1. AlN (space group P6_3mc), ordered alloy formed by replacing 1 out of every 2 Al atoms with Sc, wurtzite, charge-neutral AlScN2 supercell, space group P3m1, Sc occupying entire (0001) planes, uniaxial tension along [0001], other stress components relaxed: r2SCAN meta-GGA tensile Cauchy stress σ at a strain of 15% 27.7 GPa, tensile Cauchy stress σ at a strain of 17.5% 30.2 GPa, tensile Cauchy stress σ at a strain of 20% 30.7 GPa, tensile Cauchy stress σ at a strain of 22.5% 29.8 GPa